Simulation summary

r2SCAN gives CaLaMg$_4$Ir$_2$ [Amm2] a colour CIELAB (L*) of 76, a colour CIELAB (a*) of 2, a colour CIELAB (b*) of -2 and a colour CIELAB (C*) of 3. r2SCAN gives LaNi$_3$Ga$_2$ [P6/mmm] a colour CIELAB (L*) of 79, a colour CIELAB (a*) of 2, a colour CIELAB (b*) of 7 and a colour CIELAB (C*) of 7. r2SCAN gives Mg$_5$NiAg$_4$ [P4/mmm] a colour CIELAB (L*) of 87, a colour CIELAB (a*) of 0.00, a colour CIELAB (b*) of -6 and a colour CIELAB (C*) of 6. r2SCAN gives Hf$_2$WNi [P4/mmm] a colour CIELAB (L*) of 79, a colour CIELAB (a*) of -2, a colour CIELAB (b*) of 8 and a colour CIELAB (C*) of 8. r2SCAN gives Nb$_2$Pt$_9$Zn [P4/mmm] a colour CIELAB (L*) of 82, a colour CIELAB (a*) of -2, a colour CIELAB (b*) of -2 and a colour CIELAB (C*) of 3. r2SCAN gives Au$_2$AgGe [Fm$\bar{3}$m] a colour CIELAB (L*) of 84, a colour CIELAB (a*) of -3, a colour CIELAB (b*) of -4 and a colour CIELAB (C*) of 5. r²SCAN+rVV10 gives InSnSb [R3m] a colour CIELAB (L*) of 88, a colour CIELAB (a*) of 0.00, a colour CIELAB (b*) of -1 and a colour CIELAB (C*) of 1. r²SCAN+rVV10 gives Au$_3$SnBi$_2$ [Cmcm] a colour CIELAB (L*) of 85, a colour CIELAB (a*) of 0.00, a colour CIELAB (b*) of 3 and a colour CIELAB (C*) of 3.